Compound; Symmetry; System; Method; Remark; Result
monoclinic Sn2Ge3SSe4; Cm, monoclinic; +1% biaxial strain in (001), no Poisson relaxation; r2SCAN; -; "average nearest-neighbor distance 2.589 angstrom; shortest Ge–neighbor distance in the first coordination shell 2.427 angstrom; longest Ge–X distance (X = first-shell neighbor) 3.473 angstrom"
ScTaO4; Cmmm; -; SevenNet-0 (machine-learned potential); -; incompressibility 178 GPa
monoclinic ordered Si0.5Ge0.5; Cm, monoclinic; -; PBEsol; -; enthalpy of formation 0.02 eV atom⁻¹
orthorhombic ZnGeO2; Cmc21, orthorhombic; -; PBE; -; "length of lattice vector a 4.344 angstrom; b-axis length 4.827 angstrom; lattice parameter c 9.355 angstrom; mass density 5.757 g/cm^3; average nearest-neighbor distance 1.911 angstrom"
rhombohedral ordered Sn0.25Si0.75; R3m, rhombohedral; +3% uniaxial strain parallel to [0001]; PBE; -; volume per atom 24.5 Å³ per atom
trigonal ordered Sc0.5In0.5N; P-3m1, trigonal; -; PBEsol; without LO-TO splitting; maximum zone-center phonon frequency (no LO-TO splitting) 622 cm-1
triclinic Al5GaAs4Sb2; P1, triclinic; -; PBE; -; volume per atom 25.7 Å³ per atom
hexagonal Pt6GeSi2; P-62m, hexagonal; -2% (0001) biaxial strain; PBE; -; "length of lattice vector a 6.535 angstrom; lattice parameter c 3.689 angstrom; mass density 15.81 g/cm^3; average nearest-neighbor distance 2.447 angstrom; shortest Si–neighbor distance in the first coordination shell 2.368 angstrom; longest Si–X distance (X = first-shell neighbor) 2.368 angstrom"
rhombohedral YAgOTe; R3m, rhombohedral; -; SevenNet-0 (machine-learned potential); -; "G_VRH 7.14 GPa; VRH Young's modulus 20.30 GPa; elastic stiffness coefficient c11 47.22 GPa; elastic stiffness coefficient c12 37.21 GPa; elastic stiffness coefficient c13 44.95 GPa; elastic stiffness coefficient c33 60.19 GPa"
monoclinic In2S3; Cc, monoclinic; -; r2SCAN; -; hole effective mass mh* harmonically averaged over directions 0.805 m₀
Mg3ZnO4; Pm-3m; +2.25% shear strain between [001] and [110]; rigid-ion Morse (force field); -; "energy relative to the unstrained structure 1.626 meV/atom; shearing stress 2.462 GPa"
monoclinic IrCo; Pm, monoclinic; -3% biaxial strain in (010), no Poisson relaxation; PBE; -; "average nearest-neighbor distance 2.479 angstrom; shortest Co–neighbor distance in the first coordination shell 2.446 angstrom; longest Co–X distance (X = first-shell neighbor) 2.667 angstrom"